At the r²SCAN level, an O atom (bonded to 2 In and 1 Ga at 1.91 to 2.12 Å) in low-density amorphous structure of InGaZnO₄ at 4.75 grams per cubic centimetre (quenched, defect-free, sample ID 4) (remark: such values missed their lab check; a learned potential made the glass) shows a ¹⁷O quadrupolar coupling constant C_Q of 5.95 MHz and a η_Q of 0.14.
At the binary-encounter-Bethe (BEB) theory on Hartree-Fock orbitals with an ωB97M-V threshold level, gaseous AlCl2(OH) (name: dichloro(hydroxo)aluminium) (remark: not checked against measurements) shows an electron-impact total ionization cross section (TICS) at 12 eV of 0.00958 Å², an electron-impact total ionization cross section (TICS) at 15 eV of 0.821 Å², an electron-impact total ionization cross section (TICS) at 20 eV of 3.24 Å², an electron-impact total ionization cross section (TICS) at 30 eV of 6.55 Å², an electron-impact total ionization cross section (TICS) at 50 eV of 9.34 Å² and an electron-impact total ionization cross section (TICS) at 70 eV of 9.95 Å².
At the CCSD(T)//ωB97X-D3(BJ) level, the gas-phase dissociation Se(SMe)2 → Se(SMe) + SMe (remark: not checked against measurements) shows a bond dissociation energy at 0 K of 2.11 eV.
At the HSE level, the self-trapped-hole peroxide state (q = +2) in a-In-Ga-Zn-O with In:Ga:Zn = 3:1:2 (average for sites at the top of the valence band) (remark: a learned potential made the glass; not checked against measurements, and a related check on crystals missed) shows a (2+/0) thermodynamic transition level below the conduction band edge of 1.26 eV and a (2+/0) thermodynamic transition level above the valence band edge of 0.91 eV.
According to transition-state theory on r2SCAN+rVV10, the reaction [C5HF6O2]* + Ru(tmm)(CO)3 → [C5HF6O2]Ru(tmm)(CO)2* + CO (Ru(tmm)(CO)3 = tricarbonyl(trimethylenemethane)ruthenium) at a full inhibitor layer of hexafluoroacetylacetone (enol) (bound by Hhfac → C5HO2F6* + ½ H2; 2.7 per nm²) on clean Cu(111) surface (10 Pa gas pressure, 1.48 nm² cell) (remark: not checked against measurements; the separated products may be too high; with estimated vibrations) has an Arrhenius activation energy for product desorption into the gas phase at 250 °C of 0.23 eV, a log10 of the prefactor of desorption of the gaseous product in s⁻¹ at 250 °C of 14.0 and a log10 k_des (k_des in s⁻¹) for the gaseous product at 250 °C of 11.9.
According to HISS, the N_O defect in a-In-Ga-Zn-O with a cation ratio of In:Ga:Zn = 1:1:4 (O site with Ga–O = 1.84 Å, Zn–O = 1.99, 2.25 Å and In–O = 2.18 Å before defect formation) (remark: a learned potential made the glass; not checked against measurements, and a related check on crystals missed; one site in one model) has a (1+/1-) thermodynamic transition level below the conduction band edge of 1.63 eV and a (1+/1-) thermodynamic transition level above the valence band edge of 1.58 eV.
At the r²SCAN level, Pt at the Hf position in ordered Hf₀.₅Zr₀.₅O₂ (space group Pc) (spin magnetic moments of 0 and 1 μB in charge states -2 and -3, respectively, metastable in charge state -2) (remark: it has rearranged away from the named sites; one charge is never the lowest (negative U); this method missed its lab check) shows a (2-/3-) thermodynamic transition level above the valence band edge of 3.24 eV and a (2-/3-) thermodynamic transition level below the conduction band edge of 1.22 eV.
At the r2SCAN+rVV10 level, the etch step (*O)2Si(CH3)2 + HF(g) + HF(g) → (*O)SiF(CH3)2 + *OH + HF(g) (HF breaking the Si-O back bond, with a second HF as the proton's relay) on amorphous SiO₂ slab with 4.1 Si-bound CH₃ groups per nm² of surface (at the Si atom initially bonded to two O (1.64, 1.65 Å) and two C (1.84, 1.85 Å), 1.65 Å bond cleaved, 1.45 nm² surface cell) (remark: one patch of a glass that a learned potential made; one site of one small amorphous model) shows a zero-point energy correction to the barrier relative to the adsorbed reactant of 0.03 eV, a ΔZPE (separated reactants → TS) of 0.19 eV and a ZPE correction to the coadsorption energy of both molecules before reaction of 0.16 eV.
At the r2SCAN + Boltzmann transport with a constant mean free path level, rocksalt yttrium bismuthide (space group Fm3̄m) (DFT-r2SCAN optimised crystal structure) (remark: not checked against measurements; without dispersion, so weakly bound layers or chains may lie too far apart) shows a transverse ordinary magnetoresistance Δρ/ρ_0 (three-axis mean, B × mean free path = 100 T·nm) of 1.8 %, a transverse ordinary magnetoresistance Δρ/ρ_0 (three-axis mean, B × mean free path = 1000 T·nm) of 100 %, an orbital Δρ/ρ (B ∥ I, three-axis average, Bℓ = 100 T nm) of 0.11 % and an orbital Δρ/ρ (B ∥ I, three-axis average, Bℓ = 1000 T nm) of 1.7 %.
According to HSE06-D3(BJ)//r2SCAN+rVV10, the reaction O-[C6H11]* + Ru(EtCp)2 → O-Ru(EtCp)* + [C6H11]EtCp (Ru(EtCp)2 = bis(ethylcyclopentadienyl)ruthenium) at a full inhibitor layer of 3-hexyne (bound by hexyne + H* → C6H11*; 3.0 per nm²), less one molecule per cell, on hydroxylated monoclinic ZrO₂(1̄11) with 4.5 bridging OH nm⁻² (1.33 nm² supercell) (remark: not checked against measurements; other bonds change too; the reference layer relaxed to a lower form; the separated products may be too high) has an energy of the separated products relative to the separated reactants of 1.38 eV.
At the TASK level, interstitial H near the monoclinic HfO₂(001)/amorphous SiO₂ interface (host a-SiO₂, depth from interface 1: 0.9 Å, bonded neighbors: 1 O at q = +1, 1 Si at q = -1) (remark: one site in one model; shallow levels aren't counted) shows an equilibrium defect charge state for E_F at the monoclinic HfO₂ VBM of 1 e and a defect charge state favoured when the Fermi level sits at the conduction-band minimum of m-HfO₂ of -1 e.
According to CCSD(T)//ωB97X-D3(BJ), the reaction MoFCl(g) + e⁻ → MoF(g) + Cl⁻(g) (remark: not checked against measurements) has a thermochemical reaction threshold ΔE(0 K) of 0.53 eV.